Crystal & Symmetry & Case & Functional & Remark & Result \\
\hline
CaZn3Al & I4mm & (100) surface, 10.4 Å film & r2SCAN meta-GGA & - & surface energy 1.03 J/m2 \\
Cr3Fe3GeAs2 (10-10) surface & P-62m, #189 & 15.3 Å thick & HISS & - & theoretical band gap 0.00 eV \\
C54-titanium disilicide & - & Sb substitutional on Ti (Sb_Ti), 1 out of 12 & HSE06 hybrid DFT & - & density of states within about 0.4 eV of the Fermi level 0.295 states/eV per atom \\
ScNb2Si2 (1 0 0) surface & P4/mbm, #127 & 6.9 Å thick & BEEF-vdW & - & work function 4.11 eV \\
PtPdV6Si2Ge2 & Pm, #6 & - & PET-OMat-S (machine-learned potential) & - & shear modulus (Hill average) 53.54 GPa; Young's modulus (Hill average) 145.2 GPa; highest zone-centre vibration of the computed cell 373.1 cm⁻¹; energy of mixing from PtPdV6Si4 and PtPdV6Ge4 in the Pm structure -0.170 meV/atom; Poisson's ratio (Hill average) 0.356; longitudinal speed of sound in a polycrystal 5.477 km/s \\
TiNiAl2 (11-20) surface & P3m1, #156 & 7.0 Å thick & r2SCAN meta-GGA & - & work function 3.67 eV \\
CdClI & - & Br substitutional on Cl (Br_Cl) in a sheet, 1 out of 12 & DFT (PBEsol) & - & ionization energy 6.39 eV \\
TaCu2Al & P4/mmm, #123 & neutral Al on the Cu site (Al_Cu), supercell size: 32 atoms, reference: pure elements & DFT (PBEsol) & - & formation energy 0.08 eV \\
MgCd4S5 & I-4m2, #119 & - & PET-OMat-S+D3(BJ) (machine-learned potential) & - & bulk modulus 58 GPa \\
InAlCl6 & C2 & sheet, 1 layer & HISS & - & theoretical band gap 6.15 eV \\
TiGeO4 & - & slab model of the (100) surface, thickness ≈ 9 Å, indices referred to the ordered cell & HSE06 hybrid DFT & - & theoretical smallest direct gap 4.423 eV \\
Cu2Sb-type manganese aluminum germanide & - & Hg substitutional on Al (Hg_Al), 1 out of 8 & DFT (PBEsol) & - & substitution energy 1.20 eV \\
AuSnSb & P213, #198 & - & DFT-LDA & doubtful: it includes the strain energy of another functional's geometry & formation energy -0.15 eV/atom \\
Sc4BiTe3 & Cmmm, #65 & - & HSE06 hybrid DFT & - & formation energy -1.15 eV/atom \\
Mn2Pd3 & I4/mmm & (001) surface, 15.5 Å film & DFT (PBEsol) & not the ground state & density of states within about 0.2 eV of the Fermi level 0.471 states/eV per atom; spin polarisation near the Fermi level -16.52 %; largest spin moment on one atom 3.883 μB \\
Co7Cu & R-3m, #166 & Ga substitutional on Co (Ga_Co) (site 4 of 4), Ga doping level: 3.57% & r2SCAN meta-GGA & - & lattice constant a 2.487 Å; lattice constant c 49.20 Å; mean distance from the doped site to its 12 nearest neighbours 2.521 Å; change in volume per atom 0.766 % \\
MgY2Ag5 & I4/mmm & Gd substituting for Y, 1 in 8 & MACE-MPA-0 (machine-learned potential) & - & substitution energy 0.09 eV \\
CuCo6Pd & Amm2, #38 & - & DFT (PBEsol) & - & lattice constant a 4.054 Å; lattice constant b 5.043 Å; lattice constant c 8.708 Å; density 9.767 g/cm³; mean distance to the nearest neighbour 2.458 Å; mean distance from Cu to its 12 nearest neighbours 2.511 Å \\
Cu2ZnGeTe4 & I-42m, #121 & Co substitutional on Cu (Co_Cu), 1 out of 8 & r2SCAN meta-GGA & doubtful & substitution energy 0.64 eV \\
Zr2Ru3PdSi3 & Amm2, #38 & - & DFT (PBEsol) & - & density of states within about 0.4 eV of the Fermi level 0.587 states/eV per atom \\
Sc3SiC & Pm-3m, #221 & Pb substitutional on Si (Pb_Si), 1 out of 8 & mBEEF & - & density of states within about 0.4 eV of the Fermi level 0.426 states/eV per atom \\
Ca2YAu3 & C2/m, #12 & Hf substitutional on Y (Hf_Y), 1 out of 4 & r2SCAN meta-GGA & - & lattice constant a 5.043 Å; lattice constant b 15.38 Å; lattice constant c 3.557 Å; mean distance from the doped site to its 8 nearest neighbours 2.873 Å; change in volume per atom -1.250 % \\
BaAuIn2Si (1 0 0) surface & I4mm, #107 & 4.6 Å thick & DFT (PBEsol) & - & work function 3.65 eV \\
MgCdCu2O4 & Cmmm, #65 & - & PBEsol+DMFT & - & largest lasting moment of a d shell in the paramagnet 0.930 μB; largest instantaneous moment of a d shell 0.966 μB \\